Calculated properties

formula & system & theory & remark & site-averaged aa component of the Sr Born effective charge tensor [e] & average Sr Born charge Z* parallel to b [e] & average c-axis Born charge of strontium [e] & site-averaged aa component of the Li Born effective charge tensor [e] & average Li Born charge Z* parallel to b [e] & average c-axis Born charge of lithium [e] \\
\hline
(Bi, Li) co-doped SrZrO$_{3}$ perovskite (1 Bi and 1 Li on Sr sites per 8 f.u.) & Pm-symmetry configuration, lowest in energy of those found, stress σ = 0, pseudocubic directions with c ≥ b ≥ a & PBEsol on r2SCAN+rVV10 geometries & not checked against measurements & 2.43 & 2.51 & 2.56 & 1.19 & 1.26 & 1.02 \\